DFT results

We ran r2SCAN meta-GGA on the 12 O atoms (those within 4 Å of the defect) at an O vacancy holding one H (charge +1; as H on metal; the missing O was bonded to 2 Ga and 1 Zn; nearest metals Ga at 1.8 Å, Ga at 1.9 Å, Zn at 2.6 Å, Zn at 3.0 Å and Zn at 3.2 Å) in reduced-density amorphous InGaZnO₄ (ρ = 5.24 g cm⁻³) (remark: not checked against measurements; a learned potential made the glass; without the cell's charged background, about 0.2 eV higher per unit of positive charge) and found that its mean O 1s ΔBE (initial state, same atoms, defective minus defect-free) is 0.14 eV.